DFT results

| formula | case | method | d(C–C) at the TS (bond formed) [Å] | TS distance between the C and Si atoms that become bonded [Å] | lower bound on ν_imag at the transition state [1/cm] |
|---|---|---|---|---|---|
| H-covered 4H-SiC(0001) with bilayer steps, apart from the reacting sites | reaction C2H4(g) → C2H4* (addition to dangling bonds; one C atom bonds to each site) at an atom of a step's edge and the lower terrace's nearest (bare C and bare Si), surface cell area 2.62 nm² | r2SCAN+rVV10 | 2.93 | 3.09 | 127 |